Calculated properties

Q: What does r2SCAN+rVV10 give for a Cl atom (bonded to Hf of the surface) of the adsorbed product of the step SiCl3* → SiCl2* + Cl* (earlier: Si2Cl6 dissociates at its bond to SiCl3; SiCl3 = trichlorosilyl) on bare monoclinic HfO2(-111) (coverage 0.76 per nm²) (remark: the product may have lower forms)?
A: The Cl–Hf bond length to the surface is 2.46 Å and the height relative to the topmost heavy atom of the surface before adsorption is 1.1 Å.

Task: estimate the transition-state theory on rev-vdW-DF2//r2SCAN+rVV10 result for the reaction Ga(C2H5)3(g) → Ga(C2H5)2* + C2H5* (dissociative adsorption; Ga(C2H5)2 goes to the Sb atom and C2H5 to the Ga atom) at two bonded surface atoms (bare Ga and bare Sb) on clean (110) face of GaSb (1.58 nm² cell) (remark: r2SCAN+rVV10 missed its lab check on barriers).
Answer: log₁₀ of the first-order rate constant for reaction from the adsorbed state, in s⁻¹, at 400 °C 9.1, log₁₀ of the first-order rate constant for reaction from the adsorbed state, in s⁻¹, at 550 °C 9.6 and log₁₀ of the first-order rate constant for reaction from the adsorbed state, in s⁻¹, at 700 °C 10.0

Q: What does RPBE on rescaled r2SCAN geometries give for a free-standing (100) slab, 0.43 nm thick, of W2N (I41/amd, no. 141) (2 atomic layers)?
A: The electronic density of states at the Fermi energy, N(EF) is 0.840 states/(eV atom).

Q: What does r2SCAN meta-GGA give for a single As vacancy near where Al2O3 meets the In-terminated (001) face of InAs (8.2 Å into the InAs from interface 2, the lower cation-terminated (001) face of InAs against Al2O3, at a site bonded to 4 In) (remark: one site in one model; includes a wider rearrangement of the stack; a charge may be bound only by the small cell; the same calculation in HSE06 missed its lab check)?
A: The U_eff = E(q+1) + E(q−1) − 2E(q) at q = -2 is -0.10 eV and the U_eff = E(q+1) + E(q−1) − 2E(q) at q = -3 is 0.56 eV.

Task: estimate the HSE06 hybrid DFT result for oxygen vacancy (V_O) in amorphous indium zinc oxide with In:Zn = 1:2 (156-atom sample no. 5) (remark: a learned potential made the glass; not checked against measurements; the RPA puts such levels lower in energy).
Answer: energy of the conduction band minimum relative to the (+2/0) transition level, between each charge state's most favourable site -0.40 eV

Task: estimate the r2SCAN+rVV10//rev-vdW-DF2 result for the reaction Al(C2H5)3* → Al(C2H5)2* + C2H5* on Al/Sc-terminated Al3Sc(111) precovered with 2.5 (Cp) per nm² (2.03 nm² cell) (remark: the same calculation in rev-vdW-DF2 missed its lab check on clean surfaces' barriers; the clean surface's cell may differ in width).
Answer: ΔEa,app (covered − clean), with gas-phase reference states 0.54 eV

Task: estimate the HISS result for an Al–Ga defect pair (Al_Si–Ga_Si) in Si (net spin 1 μB at charge -1 and 0 μB at charge -2) (remark: the pair isn't bound at some charges; such values missed their lab check).
Answer: vertical electron photoionization energy of the defect in charge state -2 0.47 eV and vertical optical emission energy, defect to valence band, charge -2 before capture 0.95 eV

Task: estimate the rev-vdW-DF2 on r2SCAN+rVV10 geometries result for a single Si atom on free-standing monolayer 1H-MoS2 with two S vacancies, one per face, as close together as possible (remark: barely checked against measurements).
Answer: energy released on binding the free atom at its most stable site 4.14 eV